Computed values

The recoil ejection of MoBr from the surface of initially bare Mo(110), then modified (added Br: 7.2 per nm²) (kick along the outward normal to the group MoBr as a whole with ligands that it shared with its neighbours, which has 10 Mo-Mo, 1 Mo-Br and 2 Br-Mo bonds to the surface and whose Mo lies 2.07 Å below the highest atom, 0.84 nm² cell at 0 K) was studied in DFT-r2SCAN, where its average QTAIM charge of the Br atoms directly bonded to it before the impulse equals -0.50 e and its average QTAIM charge of the Mo atoms directly bonded to it before the impulse equals 0.14 e.